Computed values

- orthorhombic Mg3V2O8 (space group Cmce, orthorhombic), Na-on-vanadium substitution, 1 in 4: DFT (r2SCAN) total spin moment per cell 2 μ_B, maximum atom-resolved spin moment 0.735 μ_B
- LiNb3O8 (space group P1), neutral O vacancy (site 4 of 8), 36-atom cell: r2SCAN+D3(BJ) total spin moment per cell 2 μ_B, maximum atom-resolved spin moment 0.338 μ_B
- PuO2 (space group Fm-3m), neutral O interstitial, 24-atom cell: TM total spin moment per cell 30 μ_B, maximum atom-resolved spin moment 4.081 μ_B
- trigonal SrBi2O6 (space group P-31m, trigonal), Ti-on-Bi substitution, 1 in 6: TM total spin moment per cell 1 μ_B, maximum atom-resolved spin moment 0.132 μ_B
- trigonal Mg3Zn3S4Se2 (space group P3m1, trigonal), P-on-S substitution (site 3 of 4), 6.25% P: DFT-PBEsol (remark: doubtful: the moment doesn't fit the electron count, so bands are partly filled on this k-mesh) total spin moment per cell 0.503 μ_B, maximum atom-resolved spin moment 0.138 μ_B
- elpasolite Cs2NaUCl6, Se-on-Cl substitution, 16.7% Se: PBEsol+U total spin moment per cell 2 μ_B, maximum atom-resolved spin moment 2.108 μ_B
- alpha-V2O5 (space group Pmmn), Mn substituting for V, 1 in 8: DFT-PBEsol total spin moment per cell 2 μ_B
- orthorhombic Mg3CrN4 (space group Pmn21, orthorhombic), Si-on-N substitution (site 1 of 3), 6.25% Si: DFT-PBEsol total spin moment per cell 1 μ_B, maximum atom-resolved spin moment 0.520 μ_B
- CsMnO6At (space group P312), neutral Li interstitial, 27-atom cell: DFT (r2SCAN) total spin moment per cell 8 μ_B, maximum atom-resolved spin moment 2.689 μ_B
- monoclinic CaV2O5 (space group P21/m, monoclinic), Pb-on-vanadium substitution, 1 in 8: DFT (r2SCAN) total spin moment per cell 3 μ_B, maximum atom-resolved spin moment 0.777 μ_B
- HfSn4SSe9, Cl-on-Se substitution (site 2 of 9) in a sheet, 1 in 18: hybrid DFT (HSE06) (remark: doubtful) total spin moment per cell 0.000 μ_B, maximum atom-resolved spin moment 0.000 μ_B
- hexagonal Ca3SiO5 (space group P63mc, hexagonal), neutral Ca vacancy, 36-atom cell: DFT (r2SCAN) (remark: doubtful) total spin moment per cell 2 μ_B